Calculated properties

- amorphous indium gallium zinc oxide with an atomic ratio of In:Ga:Zn = 2:1:3, O atom (bonded to 1 In, 1 Ga and 1 Zn; to 2 In, 1 Ga and 1 Zn without the defect; 2.39 Å from the defect) at an O vacancy holding two H (charge 0; as two H on metals; the missing O was bonded to 4 In; nearest metals In at 2.2 Å, In at 2.3 Å, In at 2.4 Å, In at 2.8 Å and Zn at 3.0 Å): LAK on r2SCAN geometries (remark: such values missed their lab check; a learned potential made the glass) ¹⁷O C_Q 4.83 MHz
- a-In-Ga-O (cation ratio In:Ga = 1:5), O atom (bonded to 3 Ga; 2.80 Å from the defect) at an O vacancy holding one H (charge -1; as H on metal; the missing O was bonded to 1 In and 2 Ga; nearest metals Ga at 1.4 Å, Ga at 1.6 Å, In at 2.4 Å, Ga at 2.9 Å and Ga at 3.4 Å): r2SCAN (remark: such values missed their lab check; a learned potential made the glass; metals trap two of the electrons, and in HSE06 such forms are almost never as stable as charge +1) ¹⁷O C_Q 5.62 MHz, quadrupolar asymmetry parameter ηQ 0.25
- a-Ga-Zn-O (cation ratio Ga:Zn = 2:1), O atom (bonded to 1 Ga and 2 Zn; 3.44 Å from the defect) at an O vacancy holding one H (charge -1; as H on metal; the missing O was bonded to 3 Ga; nearest metals Ga at 1.6 Å, Ga at 1.7 Å, Ga at 2.2 Å, Zn at 3.3 Å and Ga at 3.5 Å): HSE06 on r2SCAN geometries (remark: such values missed their lab check; a learned potential made the glass; metals trap two of the electrons) ¹⁷O C_Q 5.83 MHz
- a-In-Ga-O (cation ratio In:Ga = 3:1), O atom (bonded to 3 In and 1 Ga; 3.97 Å from the defect) at interstitial H (charge +1; as a hydroxyl; nearest metals In at 2.7 Å, In at 2.7 Å, In at 2.8 Å, In at 2.9 Å and In at 3.0 Å): r2SCAN (remark: such values missed their lab check; a learned potential made the glass; includes a lasting rearrangement of the glass; the sign means little, as η is near 1) ¹⁷O C_Q 2.08 MHz, quadrupolar asymmetry parameter ηQ 0.98
- a-Ga-Zn-O (cation ratio Ga:Zn = 5:1), O atom (bonded to 2 Ga; 1.55 Å from the defect) at interstitial H (charge -1; as a hydroxyl; nearest metals Ga at 2.4 Å, Ga at 2.5 Å, Ga at 2.6 Å, Ga at 2.6 Å and Ga at 2.9 Å): r2SCAN (remark: such values missed their lab check; a learned potential made the glass; metals trap two of the electrons; includes a lasting rearrangement of the glass) ¹⁷O C_Q -4.71 MHz, quadrupolar asymmetry parameter ηQ 0.48
- amorphous Ga-Zn oxide (Ga:Zn = 1:1), O atom (bonded to 3 Ga; 2.97 Å from the defect) at an O vacancy (charge 0; the missing O was bonded to 2 Ga and 1 Zn; nearest metals Ga at 1.5 Å, Ga at 1.7 Å, Ga at 3.5 Å, Ga at 3.6 Å and Zn at 3.6 Å): HSE06 on r2SCAN geometries (remark: such values missed their lab check; a learned potential made the glass; includes a lasting rearrangement of the glass) ¹⁷O C_Q 5.67 MHz
- amorphous indium gallium zinc oxide with an atomic ratio of In:Ga:Zn = 2:3:1, O atom (bonded to 2 In and 2 Ga; 2.76 Å from the defect) at an O vacancy holding one H (charge +1; as H on metal; the missing O was bonded to 2 In and 2 Ga; nearest metals In at 2.1 Å, Ga at 2.2 Å, Ga at 2.4 Å, In at 2.5 Å and Zn at 2.9 Å): r2SCAN (remark: such values missed their lab check; a learned potential made the glass) ¹⁷O C_Q 2.66 MHz, quadrupolar asymmetry parameter ηQ 0.83
- a-In-Zn-O (cation ratio In:Zn = 2:1), O atom (bonded to 2 In and 2 Zn at 2.00 to 2.13 Å), non-defective cell, melt-quench realization 8: r2SCAN with semicore states (remark: such values missed their lab check; a learned potential made the glass) ¹⁷O C_Q -2.63 MHz
- amorphous In-Ga-Zn oxide (In:Ga:Zn = 1:4:1), O atom (bonded to 2 In and 2 Ga; 3.10 Å from the defect) at an O vacancy (charge 0; the missing O was bonded to 1 In, 2 Ga and 1 Zn; nearest metals Ga at 1.5 Å, Zn at 1.8 Å, In at 2.3 Å, Ga at 2.8 Å and Zn at 3.1 Å): HSE06 on r2SCAN geometries (remark: such values missed their lab check; a learned potential made the glass) ¹⁷O C_Q -1.38 MHz
- amorphous indium gallium zinc oxide with an atomic ratio of In:Ga:Zn = 4:1:1, O atom (bonded to 3 In; 2.81 Å from the defect) at an O vacancy holding one H (charge -1; as H on metal; the missing O was bonded to 3 In; nearest metals In at 2.0 Å, In at 2.1 Å, In at 2.3 Å, In at 3.1 Å and In at 3.3 Å): r2SCAN (remark: such values missed their lab check; a learned potential made the glass; metals trap two of the electrons, and in HSE06 such forms are almost never as stable as charge +1; includes a lasting rearrangement of the glass) ¹⁷O C_Q 4.67 MHz, quadrupolar asymmetry parameter ηQ 0.45
- a-In-Ga-O (cation ratio In:Ga = 1:1), O atom (bonded to 2 In and 2 Ga at 1.86 to 2.48 Å), non-defective cell, melt-quench realization 5: LAK on r2SCAN geometries (remark: such values missed their lab check; a learned potential made the glass) ¹⁷O C_Q -3.04 MHz
- amorphous indium gallium zinc oxide with an atomic ratio of In:Ga:Zn = 10:1:1, O atom (bonded to 3 In; to 3 In and 1 Zn without the defect; 2.74 Å from the defect) at an O vacancy holding one H (charge -1; as H on metal; the missing O was bonded to 3 In; nearest metals In at 1.8 Å, In at 2.2 Å, In at 2.2 Å, In at 2.9 Å and In at 3.6 Å): r2SCAN (remark: such values missed their lab check; a learned potential made the glass; it may ionize in a larger cell; metals trap two of the electrons, and in HSE06 such forms are almost never as stable as charge +1) ¹⁷O C_Q 3.10 MHz, quadrupolar asymmetry parameter ηQ 0.14
- a-In-Ga-O (cation ratio In:Ga = 2:1), O atom (bonded to 2 In and 1 Ga at 1.86 to 2.28 Å), non-defective cell, melt-quench realization 5: r2SCAN with semicore states (remark: such values missed their lab check; a learned potential made the glass) ¹⁷O C_Q 4.62 MHz
- amorphous Ga2O3 (a-Ga2O3), O atom (bonded to 4 Ga; 3.67 Å from the defect) at an O vacancy holding one H (charge -1; as H on metal; the missing O was bonded to 3 Ga; nearest metals Ga at 1.5 Å, Ga at 1.7 Å, Ga at 2.0 Å, Ga at 3.1 Å and Ga at 3.3 Å): r2SCAN (remark: such values missed their lab check; a learned potential made the glass; metals trap two of the electrons) ¹⁷O C_Q 1.44 MHz, quadrupolar asymmetry parameter ηQ 0.53
- amorphous indium gallium zinc oxide with an atomic ratio of In:Ga:Zn = 3:2:1, O atom (bonded to 3 In and 1 Ga; 3.65 Å from the defect) at interstitial H (charge -1; as H on metal; nearest metals In at 1.8 Å, In at 1.9 Å, Ga at 2.9 Å, Ga at 3.0 Å and Ga at 3.1 Å): r2SCAN (remark: such values missed their lab check; a learned potential made the glass; usually not the lowest form at this charge; includes a lasting rearrangement of the glass) ¹⁷O C_Q 2.17 MHz, quadrupolar asymmetry parameter ηQ 0.65
- a-In-Zn-O (cation ratio In:Zn = 1:3), O atom (bonded to 2 In and 1 Zn; to 2 In and 2 Zn without the defect; 2.85 Å from the defect) at interstitial H (charge -1; as H on metal; nearest metals Zn at 1.6 Å, In at 1.9 Å, Zn at 2.4 Å, Zn at 3.1 Å and Zn at 3.4 Å): LAK on r2SCAN geometries (remark: such values missed their lab check; a learned potential made the glass; usually not the lowest form at this charge) ¹⁷O C_Q 2.93 MHz